Crystal & Symmetry & Functional & Remark & Heat of formation [eV per atom] & measured \\
\hline
NaCu4S4 & P-3m1 & MACE-MPA-0 (machine-learned potential) & - & -0.4 & - \\
RuCoAl₂ & R-3m & DFT-PBEsol & - & -0.6 & - \\
Al₃GaP₃As & Cm & SevenNet-0 (machine-learned potential) & - & -0.6 & - \\
La2ScAlO6 & I4/m & DFT-PBEsol & - & -3.5 & - \\
CdHgBe₂S₄ & P3m1 & r²SCAN+D3(BJ)-ATM & doubtful: it includes the strain energy of another functional's geometry & -0.8 & - \\
In₄Se₃S & R3m & DFT (LDA) & doubtful: it includes the strain energy of another functional's geometry & -0.5 & - \\
stishovite (SiO₂) & - & r²SCAN+rVV10 & doubtful: it includes the strain energy of another functional's geometry & -3.0 & formation enthalpy = -874.4 kJ/mol (stishovite, 298 K) \\
PdNiSi₂ & Pmn2₁ & DFT-PBEsol & - & -0.6 & - \\
In₄Al₂P₃As₃ & Cm & DFT (LDA) & doubtful: it includes the strain energy of another functional's geometry & -0.3 & - \\
HgAs₂O₆ & P-31m & DFT-PBEsol & doubtful: it includes the strain energy of another functional's geometry & -1.0 & - \\
zinc-blende CdSe & F-43m & DFT-r2SCAN & doubtful: it includes the strain energy of another functional's geometry & -0.7 & CdSe (hexagonal, P63mc): formation enthalpy = -136 kJ/mol \\
Bi₄SeS₅ & Pm & PET-OMAD-S+D3(BJ) (machine-learned potential) & - & -0.5 & - \\
GeSc2Te4 & I-4m2 & DFT (LDA) & - & -0.8 & - \\
PdPtTe₂ & R3m & PW91 & doubtful: it includes the strain energy of another functional's geometry & -0.3 & - \\
LiSrAlIn₂P₄ & P-42m & DFT-PBE & doubtful: it includes the strain energy of another functional's geometry & -0.5 & - \\
SnBiSbTe4 & R3m & DFT (LDA) & - & -0.2 & - \\